Calculations on CdHgZn₂Te₄ (Cm) with DFT-PBEsol yield a harmonic mean of the directional hole effective masses of 0.133 m_0, a G_Hill of 17.58 GPa, a Young's modulus (Voigt–Reuss–Hill average) of 46.66 GPa, a VRH Poisson's ratio of 0.327 and a polycrystalline longitudinal elastic wave velocity v_l of 3.272 km s⁻¹.

With DFT-PBEsol, we obtain for BaZrWN₄ (P2₁/m) (remark: doubtful) a harmonic mean of the directional hole effective masses of 1.281 m_0.

Calculations on NaTaBr₆ (C2/m) with HSE06+D3 (remark: doubtful) yield a harmonic mean of the directional hole effective masses of 2.055 m_0.

Calculations on B7N4P3 (Cm) with rVV10 yield a harmonic mean of the directional hole effective masses of 0.517 m_0, a G_Hill of 57.69 GPa, a Young's modulus (Voigt–Reuss–Hill average) of 142.1 GPa and a VRH Poisson's ratio of 0.232.

With r²SCAN+D3(BJ), we obtain for Sb₆Se₂Te₇ (Cm) (remark: doubtful: the gap is so narrow that the bands may be inverted) a harmonic mean of the directional hole effective masses of 0.115 m_0.

With SOGGA, we obtain for NiTaO₄ (I4₁md) a harmonic mean of the directional hole effective masses of 4.654 m_0 and a largest local spin magnetic moment μ_spin of 0.782 μ_B.

Calculations on MgAgInS3 (Cm) with DFT-PBEsol (remark: doubtful) yield a harmonic mean of the directional hole effective masses of 1.000 m_0.

Calculations on Tl₃SeF (P2₁/m) with BEEF-vdW yield a harmonic mean of the directional hole effective masses of 0.571 m_0.

Calculations on LaAgOSe (P4/nmm) with r²SCAN+D3(BJ)-ATM yield a harmonic mean of the directional hole effective masses of 0.528 m_0.

Calculations on WMo₂STe₃Se₂ (Cm) with r²SCAN+rVV10 yield a harmonic mean of the directional hole effective masses of 1.197 m_0 and an E_mix (ref. WMo₂SSe₅ and WMo₂STe₅, both Cm) of 8.001 meV per atom.

With DFT-r2SCAN, we obtain for Sr₂SiO₄ (Fddd) (remark: doubtful) a harmonic mean of the directional hole effective masses of 2.220 m_0.

Calculations on LaYSi₂O₇ (C2) with BEEF-vdW (remark: doubtful) yield a harmonic mean of the directional hole effective masses of 2.550 m_0.